Computed values

crystal; space group; functional; volume per atom [Å³ per atom]
Ni4BeSi; C2/m; r2SCAN meta-GGA; 9.9
BeTeO4; I-4; HSE06 hybrid DFT; 15.4
YbCuO2; R-3m; r2SCAN+U; 14.7
LiSrCa4BiS2F10; I4mm; r2SCAN+rVV10; 15.2